When PdSi9 (space group I-4m2) is calculated with DFT (r2SCAN), the volume is 20 Å³/atom.

We ran a hydrogen-like model (on r2SCAN+rVV10's band mass) on O replacing N in Zn2InSbN4 (space group I-4, #82) (remark: a hydrogen-like estimate) and found that its dopant donor level below the conduction-band bottom is 0.01 eV and its defect's deepest level, from the nearer band edge is 0.01 eV.

When Pt8Pb (space group P-3m1, #164) (no spin) is calculated with DFT (r2SCAN), the calculated band gap is 0.0 eV.

We ran hybrid DFT (HSE06) on Ruddlesden-Popper Sr2TiO4 and found that its magnetic moment is 0.0 μB/atom.

We ran r2SCAN+rVV10 on Sr4Se3S (space group Pm-3m) and found that its bulk modulus is 48 GPa.

We ran the study of doping limits (r2SCAN, against HSE06's band edges) on antifluorite Ca2Si and found that its p-type doping limit above the valence-band top is 0.53 eV and its n-type doping limit below the conduction-band bottom is -1.13 eV.

When FeNiP (space group P-62m, #189) is calculated with DFT (r2SCAN), the formation energy is -0.4 eV/atom.

When GaZrF7 (space group Pnma, #62) is calculated with DFT (r2SCAN), the shear modulus is 59 GPa and the Young's modulus is 143 GPa.

We ran DFT (r2SCAN) on NaY3N3 (space group P4/mmm, #123) and found that its density is 4.61 g/cm³, its cohesive energy is 5.46 eV/atom and its states at Fermi level is 0.124 per eV per atom.

We ran r2SCAN+U on Ni3Ga2GeO8 (space group P213, #198) and found that its volume is 10 Å³/atom.

When Zr2C (space group R-3m, #166) is calculated with r2SCAN+rVV10, the formation energy is -0.7 eV/atom.

We ran DFT (r2SCAN) on HfTlB (space group R-3m, #166) and found that its formation energy is -0.4 eV/atom.

When the GeAs2O5 (102) surface (space group P21, #4) is calculated with DFT (r2SCAN) (remark: perhaps lowered by a distortion), the surface energy is 0.1 J/m2.

When the Pb12HgZr11O36 (-211) surface (space group P1, #1) is calculated with DFT (r2SCAN) (remark: perhaps lowered by a distortion), the surface energy is 0.8 J/m2.

When the Y3InS (101) surface (space group Pnma, #62) is calculated with r2SCAN+rVV10, the surface energy is 1.2 J/m2.

We ran G₀W₀@r2SCAN on BeGeSb2 (space group I-42d, #122) and found that its calculated band gap by G0W0 is 0.65 eV.

We ran DFT (r2SCAN) on the ScMo2N4 (210) surface (space group Pnnm, #58) and found that its surface energy is 1.8 J/m2.

When the Th5Ag2Sb (001) surface (space group I4/mcm, #140) is calculated with r2SCAN+rVV10, the surface energy is 1.3 J/m2.

We ran DFT (r2SCAN) on Co3ZnGe4 (space group R-3m, #166) and found that its shear modulus is 48 GPa and its Young's modulus is 129 GPa.

When a He interstitial in AlHf4Ta2N8 (space group I4/mmm, #139) is calculated with DFT (r2SCAN), the binding energy of one added He atom is -0.76 eV, the volume that one added He atom takes up is 1.3 Å³ and the change of the cell's net moment with one He atom added is 0.00 μB.

When the Y2Mn2B7C (140) surface (space group Pmc21, #26) is calculated with DFT (r2SCAN), the work function is 3.7 eV.

We ran DFT (r2SCAN) on Y23ScFeSi7 (space group P1, #1) and found that its density is 4.38 g/cm³, its energy above competing phases is 48 meV/atom, its cohesive energy is 4.67 eV/atom and its states at Fermi level is 0.36 per eV per atom.

When Mn4ScN5 (space group C2/m, #12) is calculated with DFT (r2SCAN), the formation energy is -0.9 eV/atom.

We ran hybrid DFT (HSE06) on ScIrTe4 (space group P2/m, #10) and found that its calculated band gap is 0.0 eV.

We ran r2SCAN+rVV10 on NiNbF8 (space group P-1, #2) and found that its density is 3.92 g/cm³, its energy above competing phases is 22 meV/atom and its cohesive energy is 4.67 eV/atom.

When LuTiNb26V26C54 (space group P-3m1, #164) is calculated with DFT (PBEsol), the density is 7.12 g/cm³, the energy above competing phases is 88 meV/atom and the states at Fermi level is 0.46 per eV per atom.

When vacancy-ordered double perovskite K2TiCl6 (space group Fm-3m, #225) is calculated with r2SCAN+rVV10, the density is 2.48 g/cm³, the energy above competing phases is -80 meV/atom and the cohesive energy is 3.78 eV/atom. As measured, it has a density of 2.4 g/cm³ (298 K).

When Ca5La4Ge10 (space group Amm2, #38) is calculated with DFT (r2SCAN), the largest atomic moment is 0.06 μB, the magnetisation is 0.01 T, the size of the spin polarisation at Fermi level is 4 % and the lead of parallel spins over the best other order is 14 meV per magnetic atom.

We ran DFT (r2SCAN) on ZrNi5 (space group P63mc, #186) and found that its largest atomic moment is 0.59 μB, its magnetisation is 0.32 T, its size of the spin polarisation at Fermi level is 39 % and its lead of parallel spins over the best other order is 16 meV per magnetic atom.

When Y2Hf2Mo7O28 (space group C2/c, #15) is calculated with DFT (r2SCAN), the formation energy is -2.6 eV/atom.

When Hf5S8 (space group C2/m, #12) is calculated with a learned potential, on a structure that the potential relaxed and DFT didn't, the volume by a learned potential, on a structure that it relaxed and DFT didn't is 20.45 Å³ per atom, the formation energy by a learned potential, on a structure that it relaxed and DFT didn't is -1.758 eV per atom and the energy above rivals by a learned potential, on a structure that it relaxed and DFT didn't is 38 meV per atom.

We ran r2SCAN+rVV10 on PbHg26Cd6Se32 (space group P-43m) and found that its formation energy is -0.3 eV/atom.